Computed values

Task: estimate the PBEsol ΔSCF on r²SCAN+rVV10 geometries result for a C atom (in C16H36MgN4; bonded to H, N and 2 C; one of 4 alike) of reacted bis(N,N'-diisopropylacetamidinato)magnesium (turned into C16H36MgN4 (with H2 from the slab, on O)) on SiO<sub>2</sub>(101) (α-cristobalite, single SiOH: 4.9 nm⁻²) (surface coverage 0.61 nm⁻²) (remark: its lab check passed, but had no case like this; other products may be lower).
Answer: BE(C 1s) relative to E<sub>vac</sub> of the surface prior to adsorption (single-line experimental calibration) 291.91 eV